Computed values

Task: estimate the DFT-PBEsol result for CaMoSe4 (space group I41/a).
Answer: elastic stiffness coefficient c$_{44}$ 5.24 GPa, polycrystalline Poisson's ratio ν (Hill average) 0.402, polycrystalline longitudinal sound velocity 3.194 km/s, v$_t$ (polycrystal) 1.295 km/s and θ$_D$ from elastic constants 146.3 K

Task: estimate the MACE-MPA-0 (machine-learned potential) result for ZrIr$_2$Zn (space group P4/mmm, No. 123).
Answer: elastic stiffness coefficient c$_{44}$ 103.0 GPa, polycrystalline Poisson's ratio ν (Hill average) 0.310, polycrystalline longitudinal sound velocity 4.921 km/s, v$_t$ (polycrystal) 2.581 km/s and θ$_D$ from elastic constants 342.9 K

Task: estimate the PET-OMat-S+D3(BJ) (machine-learned potential) result for Li$_4$CaP$_2$ (space group R$\bar{3}$m, No. 166).
Answer: elastic stiffness coefficient c$_{44}$ 39.31 GPa, polycrystalline Poisson's ratio ν (Hill average) 0.145, polycrystalline longitudinal sound velocity 7.511 km/s, v$_t$ (polycrystal) 4.839 km/s and θ$_D$ from elastic constants 634.7 K

Task: estimate the MACE-MPA-0 (machine-learned potential) result for TiPtHg (space group P4/nmm, No. 129).
Answer: elastic stiffness coefficient c$_{44}$ 39.91 GPa, polycrystalline Poisson's ratio ν (Hill average) 0.366, polycrystalline longitudinal sound velocity 3.096 km/s, v$_t$ (polycrystal) 1.424 km/s and θ$_D$ from elastic constants 181.6 K

Task: estimate the PET-OMat-S (machine-learned potential) result for Cd$_3$Hg$_2$Zn$_2$Se$_7$ (space group R3m, No. 160).
Answer: elastic stiffness coefficient c$_{44}$ 15.32 GPa, polycrystalline Poisson's ratio ν (Hill average) 0.331, polycrystalline longitudinal sound velocity 3.382 km/s, v$_t$ (polycrystal) 1.699 km/s and θ$_D$ from elastic constants 186.1 K

Task: estimate the SevenNet-l3i5+D3(BJ) (machine-learned potential) result for CsAcS$_2$ (space group P6$_3$/mmc, No. 194).
Answer: elastic stiffness coefficient c$_{44}$ 18.66 GPa, v$_t$ (polycrystal) 1.840 km/s and θ$_D$ from elastic constants 189.1 K

Task: estimate the PET-MAD-S 1.6 (machine-learned potential) result for KNa2Sb (space group R3m).
Answer: elastic stiffness coefficient c$_{44}$ 4.18 GPa, polycrystalline Poisson's ratio ν (Hill average) 0.208, polycrystalline longitudinal sound velocity 3.249 km/s, v$_t$ (polycrystal) 1.973 km/s and θ$_D$ from elastic constants 193.5 K

Q: What does PET-OMAD-S (machine-learned potential) give for AuPd$_4$In (space group P3m1, No. 156)?
A: The elastic stiffness coefficient c$_{44}$ is 44.31 GPa, the polycrystalline Poisson's ratio ν (Hill average) is 0.395, the polycrystalline longitudinal sound velocity is 4.091 km/s, the v$_t$ (polycrystal) is 1.703 km/s and the θ$_D$ from elastic constants is 227.9 K.

Task: estimate the DFT-PBEsol result for MgTiAuPd (space group F-43m).
Answer: elastic stiffness coefficient c$_{44}$ 68.60 GPa, Drude plasma energy ħω_p averaged over directions 4.561 eV, ρ$_{0λ}$ averaged over transport directions 10.05 10⁻¹⁶ Ω m², polycrystalline Poisson's ratio ν (Hill average) 0.352, polycrystalline longitudinal sound velocity 4.502 km/s and v$_t$ (polycrystal) 2.151 km/s

Q: What does DFT-r2SCAN give for Fe$_3$GeAl$_2$ (space group P4/mmm, No. 123) (remark: doubtful: it relaxed to a cell whose proportions differ from the given one's by over 8%)?
A: The elastic stiffness coefficient c$_{44}$ is 41.45 GPa and the largest local magnetic moment (spin contribution) is 2.304 Bohr magnetons.

Q: What does PET-OMat-S (machine-learned potential) give for ZrZn$_2$Si (space group P4/mmm, No. 123)?
A: The elastic stiffness coefficient c$_{44}$ is 59.81 GPa, the polycrystalline Poisson's ratio ν (Hill average) is 0.260, the polycrystalline longitudinal sound velocity is 5.183 km/s, the v$_t$ (polycrystal) is 2.952 km/s and the θ$_D$ from elastic constants is 386.6 K.

Q: What does DFT-PBEsol give for Y$_2$CuAu (space group Fm$\bar{3}$m, No. 225)?
A: The elastic stiffness coefficient c$_{44}$ is 38.88 GPa, the polycrystalline Poisson's ratio ν (Hill average) is 0.323, the polycrystalline longitudinal sound velocity is 3.989 km/s, the v$_t$ (polycrystal) is 2.041 km/s and the θ$_D$ from elastic constants is 245.5 K.